Simulation summary

ZrTa2SiC4 (P3m1) by HISS → near-Fermi-level density of states (DOS, window half-width ≈ 0.4 eV) 0.350 states/eV per atom
Ti2Se3 (R-3c), (10-11) surface plane, 7.8 Å film by HSE → calculated E_gap 0.56 eV
Co3PdNi3 (I4mm) by MACE-MPA-0 (machine-learned potential) → B0 203 GPa
CoPdSi4 (R-3m), (11-20) surface plane, 3.9 Å film by MACE-MPA-0 (machine-learned potential) → surface energy 1.30 J m-2
SrWO4 (Cmc21), (010) surface, 14.5 Å film by GGA-PBEsol → valence band maximum below the vacuum level 6.69 eV
BaSrPt8B2 (P6/mmm), gallium dopant on a boron site, 1 in 6 by r²SCAN → substitution energy E_sub 0.46 eV
Hf2TiNi2 (C2/m) by GGA-PBEsol → near-Fermi-level density of states (DOS, window half-width ≈ 0.4 eV) 1.049 states/eV per atom
ZrMoS2Te2 (P3m1), neutral zirconium vacancy, 24-atom cell by r²SCAN → near-Fermi-level density of states (DOS, window half-width ≈ 0.4 eV) 0.250 states/eV per atom
zinc-blende MgSe (F-43m), titanium dopant on a magnesium site, 1 in 27 by HSE → calculated width of the largest electronic gap close to EF 1.853 eV, calculated HOMO-LUMO gap 1.777 eV, total magnetic moment per cell 2 μ_B, highest spin magnetic moment among all atomic sites 1.617 μ_B; vs lab value: undoped MgSe (zinc blende, F-43m): band gap 4.05 eV (300 K)
HfZrMoO6 (Cm) by LDA → total magnetic moment per atom 0.21 Bohr magnetons per atom
Na2InRhO4 (P2/m), lead dopant on a sodium site (site 1 of 2), 1 in 8 by HSE (remark: doubtful: it includes the strain energy of another functional's geometry) → substitution energy E_sub 4.07 eV
NiCuAl (Cmcm), (001) surface, 5.7 Å film by GGA-PBEsol → work function φ 4.77 eV